NaCl-type uranium arsenide / HISS / calculated bandgap energy: 0.00 eV; vs expt.: band gap = 0 eV (a metal, no gap)
orthorhombic Cr2Ru3Rh3Cd4 [Pmmm, #47] / r²SCAN (remark: doubtful: it includes the strain energy of another functional's geometry) / formation enthalpy: 0.15 eV/atom
monoclinic Al5Ga3Sb4As4 [Cm, #8] / PET-MAD-S 1.6 (machine-learned potential) / elastic Debye temperature θD: 298.1 K
ZnAs2Te [R3m] / r2SCAN+D3(BJ) (remark: doubtful) / average electron effective mass: 0.22 m0
orthorhombic FeCo3Pd3 [Imm2, #44], under 12 GPa / PBEsol / longest Co–X distance (X = first-shell neighbor): 2.820 Å / volumetric change: -4.911 %
URe2 [Fd-3m] / PBEsol / electronic DOS in a window of about ±0.2 eV centered on the Fermi energy: 2.141 states/eV per atom / spin polarisation near the Fermi level: 26.29 % / maximum local spin moment: 0.620 μB
monoclinic bismuth diselenide [C2/m, #12] / HSE06+D3 / Bi-site bond length averaged over the 3 nearest neighbours: 2.851 Å
orthorhombic ScSe3 [Cmcm, #63] / r2SCAN+D3(BJ) / electronic DOS in a window of about ±0.2 eV centered on the Fermi energy: 0.160 states/eV per atom
cubic barium hexafluorozirconate [Fm-3m, #225] / TASK / median optical transition energy: 15.52 eV
hexagonal ScCuGe [P63/mmc, #194] / r²SCAN / formation enthalpy: -0.66 eV/atom
MgCN2 [R-3m], -3% uniaxial strain along [0001], other dimensions held / HSE06 / average nearest-neighbor distance: 1.453 Å / shortest bond length from N to its first coordination sphere: 1.214 Å / longest N–X distance (X = first-shell neighbor): 1.214 Å
HgPb2SnTe4 [P2/m] / vdW-DF-cx / electronic DOS in a window of about ±0.2 eV centered on the Fermi energy: 0.271 states/eV per atom